DFT results

With r2SCAN, we obtain for Y5RuAu4 (space group P4/mmm) a 4d-projected electron count per Y site in the occupied bands of 2.1, an yttrium 4d band centre (filled states only, Fermi level at zero) of -2.48 eV, a 4d-projected electron count per Ru site in the occupied bands of 7.5, a ruthenium 4d band centre (filled states only, Fermi level at zero) of -1.74 eV, a 5d-projected electron count per Au site in the occupied bands of 9.6 and a gold 5d band centre (filled states only, Fermi level at zero) of -5.08 eV.
Calculations on Pd₂Cu₅Au₂ (space group C2/m) with r2SCAN yield a 4d-projected electron count per Pd site in the occupied bands of 9.5, a palladium 4d band centre (filled states only, Fermi level at zero) of -2.66 eV, a 3d-projected electron count per Cu site in the occupied bands of 9.8, a copper 3d band centre (filled states only, Fermi level at zero) of -2.51 eV, a 5d-projected electron count per Au site in the occupied bands of 9.7 and a gold 5d band centre (filled states only, Fermi level at zero) of -4.76 eV.
With r2SCAN+rVV10, we obtain for C₁₂H₂₁ClO₃Sn₂ (space group P-1) a 2p-projected electron count per C site in the occupied bands of 3.0, a normalized first moment of the occupied C 2p projected density of states about the VBM of -3.84 eV, a 2p-projected electron count per O site in the occupied bands of 4.8, a normalized first moment of the occupied O 2p projected density of states about the VBM of -3.02 eV, a 3p-projected electron count per Cl site in the occupied bands of 5.5 and a normalized first moment of the occupied Cl 3p projected density of states about the VBM of -1.34 eV.
With r2SCAN, we obtain for Sc₃(SeO₃)₄F (space group P6₃) a 3d-projected electron count per Sc site in the occupied bands of 1.1, a normalized first moment of the occupied Sc 3d projected density of states about the VBM of -2.98 eV, a 4p-projected electron count per Se site in the occupied bands of 2.1, a normalized first moment of the occupied Se 4p projected density of states about the VBM of -4.45 eV, a 2p-projected electron count per O site in the occupied bands of 4.9 and a normalized first moment of the occupied O 2p projected density of states about the VBM of -2.35 eV.
Calculations on Ca4PdZn (space group P4/mmm) with r2SCAN yield a 4d-projected electron count per Pd site in the occupied bands of 9.7, a palladium 4d band centre (filled states only, Fermi level at zero) of -2.92 eV, a 3d-projected electron count per Zn site in the occupied bands of 10 and a zinc 3d band centre (filled states only, Fermi level at zero) of -7.21 eV.
Calculations on gadolinium orthosilicate (space group C2/c) with r2SCAN yield a 2p-projected electron count per O site in the occupied bands of 5.0 and a normalized first moment of the occupied O 2p projected density of states about the VBM of -2.04 eV.
Calculations on Sc2PtAu (space group P4/mmm) with r2SCAN yield a 3d-projected electron count per Sc site in the occupied bands of 1.8, a scandium 3d band centre (filled states only, Fermi level at zero) of -2.77 eV, a 5d-projected electron count per Pt site in the occupied bands of 9.0, a platinum 5d band centre (filled states only, Fermi level at zero) of -3.83 eV, a 5d-projected electron count per Au site in the occupied bands of 9.6 and a gold 5d band centre (filled states only, Fermi level at zero) of -5.17 eV.
With r2SCAN+rVV10, we obtain for FrLiMgS₂ (space group I-4m2) a 3p-projected electron count per S site in the occupied bands of 5.4 and a normalized first moment of the occupied S 3p projected density of states about the VBM of -1.05 eV.
Calculations on Cu₂CoGeSe₄ (space group Pmn2₁) with r2SCAN yield a 3d-projected electron count per Cu site in the occupied bands of 9.7, a normalized first moment of the occupied Cu 3d projected density of states about the VBM of -2.03 eV, a 3d-projected electron count per Co site in the occupied bands of 7.5, a normalized first moment of the occupied Co 3d projected density of states about the VBM of -2.82 eV, a 4s-projected electron count per Ge site in the occupied bands of 1.4 and a normalized first moment of the occupied Ge 4s projected density of states about the VBM of -10.00 eV.
With r2SCAN, we obtain for CaMg₃Sn₂ (space group C2/m) a 5s-projected electron count per Sn site in the occupied bands of 1.7, a tin 5s band centre (filled states only, Fermi level at zero) of -7.40 eV, a 5p-projected electron count per Sn site in the occupied bands of 4.3 and a tin 5p band centre (filled states only, Fermi level at zero) of -2.11 eV.
With r2SCAN, we obtain for Sc₂CuAl₃ (space group P6₃/mmc) a 3d-projected electron count per Sc site in the occupied bands of 1.9, a scandium 3d band centre (filled states only, Fermi level at zero) of -1.54 eV, a 3d-projected electron count per Cu site in the occupied bands of 9.7, a copper 3d band centre (filled states only, Fermi level at zero) of -3.60 eV, a 3p-projected electron count per Al site in the occupied bands of 2.6 and an aluminum 3p band centre (filled states only, Fermi level at zero) of -3.24 eV.
Calculations on Ca₄SnS₅ (space group I4) with r2SCAN yield a 5s-projected electron count per Sn site in the occupied bands of 1.9, a normalized first moment of the occupied Sn 5s projected density of states about the VBM of -5.45 eV, a 5p-projected electron count per Sn site in the occupied bands of 1.7, a 3p-projected electron count per S site in the occupied bands of 5.3 and a normalized first moment of the occupied S 3p projected density of states about the VBM of -2.89 eV.
Calculations on Sr₆Co₂RuO₁₂ (space group C2/m) with r2SCAN+U yield a 3d-projected electron count per Co site in the occupied bands of 7.0, a cobalt 3d band centre (filled states only, Fermi level at zero) of -3.48 eV, a 4d-projected electron count per Ru site in the occupied bands of 5.5, a ruthenium 4d band centre (filled states only, Fermi level at zero) of -4.29 eV, a 2p-projected electron count per O site in the occupied bands of 5.1 and an oxygen 2p band centre (filled states only, Fermi level at zero) of -2.31 eV.
Calculations on Sc3AsP (space group Pmmn) with r2SCAN yield a 3p-projected electron count per P site in the occupied bands of 4.1 and a phosphorus 3p band centre (filled states only, Fermi level at zero) of -3.65 eV.
With r2SCAN, we obtain for RbZn3(CO3)4 (space group R32) a 2p-projected electron count per O site in the occupied bands of 4.8 and an oxygen 2p band centre (filled states only, Fermi level at zero) of -3.51 eV.
With r2SCAN, we obtain for MgMnB₁₄ (space group Imma) a 3d-projected electron count per Mn site in the occupied bands of 5.5, a normalized first moment of the occupied Mn 3d projected density of states about the VBM of -3.28 eV, a 2p-projected electron count per B site in the occupied bands of 2.5 and a normalized first moment of the occupied B 2p projected density of states about the VBM of -5.97 eV.
Calculations on BaOs₂F₁₂ (space group P-1) with r2SCAN+rVV10 yield a 5p-projected electron count per Ba site in the occupied bands of 6.0, a normalized first moment of the occupied Ba 5p projected density of states about the VBM of -10.76 eV, a 5d-projected electron count per Os site in the occupied bands of 5.0, a normalized first moment of the occupied Os 5d projected density of states about the VBM of -4.33 eV, a 2p-projected electron count per F site in the occupied bands of 5.5 and a normalized first moment of the occupied F 2p projected density of states about the VBM of -4.05 eV.
With r2SCAN, we obtain for Cu₆Zn₆Sn (space group Immm) a 5p-projected electron count per Sn site in the occupied bands of 3.5 and a tin 5p band centre (filled states only, Fermi level at zero) of -3.61 eV.
With r2SCAN, we obtain for Zr₄PdPt (space group Cmmm) a 4d-projected electron count per Zr site in the occupied bands of 3.0, a zirconium 4d band centre (filled states only, Fermi level at zero) of -1.86 eV, a 4d-projected electron count per Pd site in the occupied bands of 9.2, a palladium 4d band centre (filled states only, Fermi level at zero) of -3.76 eV, a 5d-projected electron count per Pt site in the occupied bands of 8.9 and a platinum 5d band centre (filled states only, Fermi level at zero) of -4.11 eV.
With r2SCAN, we obtain for Na2Yb2B2TeO10 (space group P21/c) a 5s-projected electron count per Te site in the occupied bands of 0.7, a normalized first moment of the occupied Te 5s projected density of states about the VBM of -9.82 eV, a 5p-projected electron count per Te site in the occupied bands of 1.3, a normalized first moment of the occupied Te 5p projected density of states about the VBM of -5.81 eV, a 2p-projected electron count per O site in the occupied bands of 5.0 and a normalized first moment of the occupied O 2p projected density of states about the VBM of -2.67 eV.
Calculations on RbNa₂AgO₂ (space group Pnnm) with r2SCAN yield a 4p-projected electron count per Rb site in the occupied bands of 6.0, a normalized first moment of the occupied Rb 4p projected density of states about the VBM of -10.53 eV, a 4d-projected electron count per Ag site in the occupied bands of 9.6, a normalized first moment of the occupied Ag 4d projected density of states about the VBM of -3.39 eV, a 2p-projected electron count per O site in the occupied bands of 5.3 and a normalized first moment of the occupied O 2p projected density of states about the VBM of -1.16 eV.
With r2SCAN, we obtain for Ba₅Pd₆Ge₆ (space group Im-3m) a 5p-projected electron count per Ba site in the occupied bands of 6.0, a barium 5p band centre (filled states only, Fermi level at zero) of -13.94 eV, a 4d-projected electron count per Pd site in the occupied bands of 9.4, a palladium 4d band centre (filled states only, Fermi level at zero) of -3.31 eV, a 4s-projected electron count per Ge site in the occupied bands of 1.5 and a germanium 4s band centre (filled states only, Fermi level at zero) of -8.72 eV.
With r2SCAN, we obtain for Ti₃AlO (space group Pm-3m) a 3d-projected electron count per Ti site in the occupied bands of 2.9, a titanium 3d band centre (filled states only, Fermi level at zero) of -1.81 eV, a 3p-projected electron count per Al site in the occupied bands of 2.6, an aluminum 3p band centre (filled states only, Fermi level at zero) of -2.72 eV, a 2p-projected electron count per O site in the occupied bands of 4.9 and an oxygen 2p band centre (filled states only, Fermi level at zero) of -7.88 eV.
With r2SCAN, we obtain for AuZn₆Ga (space group P-1) a 4p-projected electron count per Ga site in the occupied bands of 3.4 and a gallium 4p band centre (filled states only, Fermi level at zero) of -3.81 eV.